Simulation summary

H at the Σ9 symmetric tilt grain boundary with [1-10] tilt axis and (221) habit plane in fcc Rh, one solute atom per 0.87 nm² by DFT (PBEsol) (remark: the same calculation in r2SCAN missed its lab check) -> minimum segregation energy over all sites, relative to an interstitial site in bulk Rh (negative if bound) -0.34 eV